Simulation summary

monoclinic zirconia, W at the Zr position (WZr), charge +1, spin 1/2, about C1 symmetry, nucleus: Zr with 7 O at 2.04 to 2.27 Å, 3.33 Å from the atom with the most spin | r2SCAN on HSE06 geometries (remark: hardly checked against measurements for such a metal; the isotropic part lacks core polarization; in a test radical the isotropic part was over 25% off the all-electron value) | ⁹¹Zr dipolar hyperfine term T (A∥ = a$_{iso}$ + 2T): -0.52 MHz